- (110) surface of silicon with every outermost atom terminated by a single hydrogen atom, etch step (*Si)(*SiH)2Si(OH) + H2O(g) → (*SiH)2Si(OH)2 + *SiH (H2O breaking the Si-Si back bond), 1.25 nm² slab model: transition-state theory on r²SCAN+rVV10 (remark: this method missed its lab check on barriers) log10 of the rate of passage through the TS in s⁻¹ per free site from the gas-phase reactant at 1 Torr and 25 °C -16.3, log10 of the rate of passage through the TS in s⁻¹ per free site from the gas-phase reactant at 1 Torr and 250 °C -8.2, log10 of the rate of passage through the TS in s⁻¹ per free site from the gas-phase reactant at 1 Torr and 600 °C -3.7, log base 10 of the per-second reaction rate constant of the adsorbed species at 25 °C -12.4, log base 10 of the per-second reaction rate constant of the adsorbed species at 250 °C -1.9, log base 10 of the per-second reaction rate constant of the adsorbed species at 600 °C 3.6